DFT results

Bi$_3$Sb$_2$Se$_2$ (P$\bar{1}$) by PBEsol → lattice parameter a 4.309 Å, b 7.351 Å, c-axis lattice parameter 7.608 Å, theoretical density 7.848 g/cc, mean nearest-neighbour distance 2.902 Å, average nearest-neighbor distance around Sb (CN = 5) 3.093 Å
Mo$_6$Ni$_7$(10$\bar{1}$1) surface (R$\bar{3}$m), 4.0 Å slab by PET-OMat-S (machine-learned potential) → E$_{surf}$ 2.6 J m⁻²